## ScZr2C3 [C2/m]
PBEsol results
bulk elastic modulus: 209 GPa

## Co [Fm-3m]
r2SCAN results
formation energy per atom: 0.00 eV per atom
experimental value: formation enthalpy 0.11 kcal/mol (β, fcc, 298 K, relative to α hexagonal Co)

## Mg7O7HF [P-3m1], (0001) facet, against: CdTe
HSE06, as a correction to r²SCAN+rVV10 results
HSE06 depth of the valence band maximum below the vacuum level: 8.78 eV
electron affinity (EA) from the HSE06 hybrid functional: 2.34 eV

## NiCo2Ge3 [Pnma]
r2SCAN results
atomic volume: 13.1 Å^3/atom